We ran ωB97M-V/SMD//B3LYP-D4 with no outer waters on [SiO2(OH)2]2- + C4H6O6 = [Si(C4H3O6)(OH)3]2- + H2O (aqueous) (ligand, in any protonation state: L-tartrate) (remark: not checked against measurements, and ωB97M-V/SMD's mean absolute error on binding constants is 8.1 log units) and found that its log K at 25 °C is 30.2 and its standard reaction free energy ΔG° at 25 °C is -172.3 kJ mol⁻¹. We ran HSE06 on r2SCAN geometries on an In atom (bonded to 5 O; 3.93 Å from the defect) at interstitial H (charge +1; as a hydroxyl; nearest metals Ga at 2.3 Å, Zn at 2.4 Å, Zn at 2.6 Å, In at 2.8 Å and In at 2.8 Å) in amorphous form of InGaZnO4 (remark: such values missed their lab check, which had only other elements; a learned potential made the glass; includes a lasting rearrangement of the glass) and found that its ¹¹⁵In NQCC (C_Q) is 344 MHz. We ran HSE06-D3(BJ)//r2SCAN+rVV10 on the reaction Al* + F* + Zn(C2H5)2(g) → Al(C2H5)* + ZnF(C2H5)(g) at the added Al atom (originally bonded to 5 F) on α-AlF3(01-12) with one extra AlF3 formula unit (1.92 nm^2 surface supercell) (remark: not checked against measurements) and found that its reaction energy of the ligand's uptake is 0.57 eV. When N-doped amorphous In-Ga-O (one N_O, In:Ga = 3:1) is calculated with HSE06 (relaxed in HSE06) (remark: a learned potential made the glass; not checked against measurements, and a related check on crystals missed), the RMS deviation of the O vacancy filling reaction energy from its site average (source ½N2, q = +2 unfilled and -1 filled, electron chemical potential at the CBM) is 0.70 eV.